Computed values

DFT (r2SCAN) predicts that a ScPd$_2$Sn$_2$(0 1 1) slab (space group Pmmn) has a γ$_{surf}$ of 1.07 J m⁻².

r2SCAN+U+rVV10 gives a (0 1 0)-oriented surface of CuTiF$_6$ (copper(II) hexafluorotitanate) (space group P$\bar{1}$) a γ$_{surf}$ of 0.33 J m⁻².